DFT results

crystal  symmetry  functional  result
LiEu2Si3  C2/m  r2SCAN meta-GGA  main component Vzz of the EFG tensor at Li 0.21 ×10²¹ V/m²; asymmetry parameter of the electric field gradient at Li 0.03; modulus of the lithium nuclear quadrupole coupling e²Qq/h 0.204 MHz; position of the highest-frequency peak in the lithium NQR spectrum 0.102 MHz
Ca2Ir2Ga3Al  Cm  r2SCAN meta-GGA  main component Vzz of the EFG tensor at Al 3.78 ×10²¹ V/m²; asymmetry parameter of the electric field gradient at Al 0.07; modulus of the aluminum nuclear quadrupole coupling e²Qq/h 13.4 MHz; position of the highest-frequency peak in the aluminum NQR spectrum 4.01 MHz
PdAu2Bi  P4/mmm  r2SCAN meta-GGA  main component Vzz of the EFG tensor at Pd 5.56 ×10²¹ V/m²; asymmetry parameter of the electric field gradient at Pd 0.00; modulus of the palladium nuclear quadrupole coupling e²Qq/h 88.7 MHz; position of the highest-frequency peak in the palladium NQR spectrum 26.6 MHz; main component Vzz of the EFG tensor at Bi -39.9 ×10²¹ V/m²; asymmetry parameter of the electric field gradient at Bi 0.00
PuTiBr6  C2/m  r2SCAN+U+rVV10  main component Vzz of the EFG tensor at Ti 8.94 ×10²¹ V/m²; asymmetry parameter of the electric field gradient at Ti 0.06; modulus of the titanium nuclear quadrupole coupling e²Qq/h 53.4 MHz; position of the highest-frequency peak in the titanium NQR spectrum 11.4 MHz